Cs2PbCl2Br2 (100) surface (I4/mmm, #139), 5.6 Å slab | hybrid DFT (HSE06) | computed minimum direct energy gap 4.330 eV
A15 Nb3Ir, Li incorporated on the Ir sublattice, 1/8 substitution | r²SCAN+SOC | mean density of states in a window of roughly ±0.4 eV centred on EF 0.723 states/eV per atom
Ti2Ta2C3 (001) surface (C2/m, #12), 10.4 Å slab | DFT-PBEsol | work function φ 3.27 eV
BaRuIn3 (Pm-3m, #221), neutral missing Ru atom, 40-atom host supercell, chemical potentials taken from the elemental phases | r²SCAN+SOC (remark: doubtful: it includes the strain energy of another functional's geometry) | formation enthalpy 0.40 eV
MnCoPt6 (P4/mmm, #123) | r²SCAN+rVV10 (remark: not the ground state) | mean density of states in a window of roughly ±0.4 eV centred on EF 0.762 states/eV per atom | electron spin polarization in an energy window around EF -3.79 % | max. atomic spin moment ms 4.140 μ_B
FrNa2AsS4 (I-42m) | hybrid DFT (HSE06) | a-axis length 7.242 Å | c-axis length 8.993 Å
Mg2Sc2MnS6 (C2/m, #12) | hybrid DFT (HSE06) | formation enthalpy -1.77 eV per atom
GeBi2Se4 (R-3m), Mg substituting for Bi, 1 in 8 | HLE17 | computed largest Eg near the Fermi energy 1.173 eV | computed E_LUMO − E_HOMO 0.000 eV
stannite Cu2CdGeTe4, Pt incorporated on the Cu sublattice, 1/8 substitution | DFT (r2SCAN) | computed E_LUMO − E_HOMO 0.000 eV
SrFeO6I (P312, #149) | DFT (r2SCAN) (remark: not the ground state) | electron effective mass m* 1.11 m0
Bi2Pd (110) surface (Fm-3m, #225), 14.3 Å slab | hybrid DFT (HSE06) | work function φ 4.29 eV
AgAuTe (C2/m, #12) | DFT-PBEsol | mean density of states in a window of roughly ±0.2 eV centred on EF 0.190 states/eV per atom | G_Hill 13.73 GPa | VRH Young's modulus 36.74 GPa | νH 0.338 | polycrystalline P-wave velocity 2.324 km s⁻¹ | S-wave velocity of the polycrystalline material 1.151 km s⁻¹
CdZnO2 (Cm, #8), neutral missing Zn atom (site 3 of 4), 32-atom supercell | DFT-PBEsol (remark: doubtful: the moment doesn't fit the electron count, so bands are partly filled on this k-mesh) | total magnetization of the cell 1.728 μ_B | max. atomic spin moment ms 0.306 μ_B
Mg2PtPd3 (Cmmm), (100) surface, 8.0 Å film | DFT-PBEsol | work function φ 4.41 eV
Nb2WS4Se2, sheet | hybrid DFT (HSE06) | mean density of states in a window of roughly ±0.4 eV centred on EF 0.512 states/eV per atom
CaYO4 (010) surface (Cm, #8), 5.6 Å slab | DFT (r2SCAN) | work function φ 5.07 eV
SnSb2Te4 (R-3m), Pt substituting for Sn, 1 in 4 | MS1 (remark: doubtful: it includes the strain energy of another functional's geometry) | substitutional energy 0.93 eV
YZr3N4 (Pm-3m, #221), neutral missing Y atom, 32-atom supercell | hybrid DFT (HSE06) | mean density of states in a window of roughly ±0.4 eV centred on EF 0.203 states/eV per atom
Pd3Al (101) surface (I4/mcm, #140), 4.4 Å slab | HISS | computed electronic band gap 0.00 eV
NaCl-type indium(II) telluride, Zr incorporated on the In sublattice, 1/16 substitution | DFT-PBEsol | mean density of states in a window of roughly ±0.4 eV centred on EF 0.440 states/eV per atom
InSb3Se6 (P21/m, #11) | DFT-PBEsol | G_Hill 17.70 GPa | VRH Young's modulus 43.02 GPa | νH 0.215 | polycrystalline P-wave velocity 2.874 km s⁻¹ | S-wave velocity of the polycrystalline material 1.732 km s⁻¹
BaGaAlTe4, (100) film, ~8 Å thick, indexed on the ordered crystal's axes | DFT-PBEsol | a-axis length 6.662 Å | cell length b 8.421 Å | mean distance to the closest neighbouring atom 2.752 Å | geometric thickness (center to center of the outermost atoms) 7.178 Å
Mg2LaSi2 (I4/mmm, #139), neutral La antisite on the Mg site, 25-atom host supercell, chemical potentials taken from the elemental phases | DFT (r2SCAN) | formation enthalpy 0.88 eV
TiPdNi2Ge2 (P4mm, #99), Zn incorporated on the Ge sublattice (next to 4 Ni, 4 Pd and 1 Ti), 1/8 substitution | DFT (LDA) | mean density of states in a window of roughly ±0.4 eV centred on EF 0.918 states/eV per atom | total magnetization of the cell 0.001 μ_B | max. atomic spin moment ms 0.001 μ_B
L12 TaIr3 (Pm-3m, #221), Cd incorporated on the Ta sublattice, 1/8 substitution | hybrid DFT (HSE06) (remark: doubtful) | substitutional energy 3.95 eV
VPtS4 (C2/m, #12), sheet, 2 monolayers | HSE06+D3(BJ) | net spin moment 0.17 μB per atom
Ru2CoAl2 (I4/mmm, #139) | DFT (r2SCAN) | net spin moment 0.63 μB per atom
In2Ga2AlAs5 (I-4m2, #119) | DFT-PBEsol (remark: doubtful: the gap is so narrow that the bands may be inverted) | hole effective mass (harmonic mean over directions) 0.051 m0
HfMoZr6O16 (I222, #23) | DFT (r2SCAN) (remark: doubtful: the run may have ended in a false, metastable or unconverged electronic or spin state) | mixing energy relative to HfZr3O8 and MoZr3O8 in the C222 structure 3.078 meV/atom
W3Cr (Fm-3m), (110) surface, 6.5 Å film | DFT (r2SCAN) | surface formation energy 3.53 J m-2
Hf2ZrNbS8 (P-3m1, #164) | r²SCAN+D3(BJ) | a-axis length 3.580 Å | c-axis length 23.46 Å
CdGaSbTe (R3m), (11-20) surface, 8.8 Å film | WC | electron affinity 3.87 eV